According to HSE06 on r2SCAN geometries, Mg on Si's site at the Si core of the basal 90° Shockley partial in SiC (P63mc) (4H polytype, Burgers vector 1/3⟨1-100⟩, line along ⟨11-20⟩, glide plane (0001), core structure: glide set, with the single-period reconstruction, one defect per 12.3 Å of line) (remark: the same calculation in r2SCAN missed its lab check in Si; the clean core has a lower form, which was corrected for) has an Eb to the dislocation (Eb > 0 attractive), EF − E_VBM = 0.76 eV of 3.19 eV and an Eb to the dislocation (Eb > 0 attractive), EF − E_VBM = 2.61 eV of 1.03 eV.